{"formula": "Y3ScO6", "sg": "Ibca", "xc": "r2SCAN", "formation energy [eV/atom]": -3.84}
{"formula": "Ta15SnGeC14", "sg": "P21/m", "xc": "r2SCAN", "volume [Å³/atom]": 12.0}
{"formula": "GeNb3N4", "sg": "R-3m", "xc": "r2SCAN", "magnetic moment [μB/atom]": 0.00}
{"formula": "MgMnHfO4", "sg": "P4122", "xc": "r2SCAN+U", "magnetic moment [μB/atom]": 0.00}
{"formula": "Fe3Al2Si3", "sg": "P-1", "xc": "r2SCAN+rVV10", "formation energy [eV/atom]": -0.31}
{"formula": "Y3BiO6", "sg": "R-3", "xc": "r2SCAN", "depth of the self-trapped hole's level [eV]": 1.76, "hole self-trapping energy [eV]": 0.78}
{"formula": "Hf3ZrSi4O16", "sg": "P-4m2", "xc": "r2SCAN", "bulk modulus [GPa]": 235}
{"formula": "Ni2V4MoO15", "sg": "C2/m", "case": "(001) surface", "xc": "HSE06, with the vacuum from r2SCAN+rVV10", "electron affinity by HSE06 at the most stable face [eV]": 6.33}